Calculations on germanium dibromide (P-3m1, No. 164) with the Bethe-Salpeter equation (on r2SCAN's bands) yield a binding energy of the lowest singlet exciton by the Bethe-Salpeter equation of 0.189 eV.
With the Bethe-Salpeter equation (on r2SCAN's bands), we obtain for AgKO (I4/mmm, No. 139) a binding energy of the lowest singlet exciton by the Bethe-Salpeter equation of 0.790 eV, a height of the first bright exciton above the lowest singlet of 331 meV, a separation of the lowest singlet from the first that isn't dark of 331 meV, a total oscillator strength of the first bright exciton of 0.43 per nm³, a best-polarised oscillator strength of the first bright exciton of 0.6 per nm³ and a height of the lowest singlet exciton above the lowest triplet of 231.7 meV.
Calculations on Rb6OSe2 (P-3m1, No. 164) with the Bethe-Salpeter equation (on r2SCAN's bands) yield a binding energy of the lowest singlet exciton by the Bethe-Salpeter equation of 0.598 eV, a height of the first bright exciton above the lowest singlet of 0.000 meV, a total oscillator strength of the first bright exciton of 0.21 per nm³ and a height of the lowest singlet exciton above the lowest triplet of 33.7 meV.
With the Bethe-Salpeter equation (on r2SCAN's bands), we obtain for Nb3RbO8 (Cmcm, No. 63) a binding energy of the lowest singlet exciton by the Bethe-Salpeter equation of 0.894 eV, a height of the first bright exciton above the lowest singlet of 323 meV, a separation of the lowest singlet from the first that isn't dark of 159 meV, a total oscillator strength of the first bright exciton of 1.38 per nm³, a best-polarised oscillator strength of the first bright exciton of 4.2 per nm³ and a height of the lowest singlet exciton above the lowest triplet of 32.4 meV.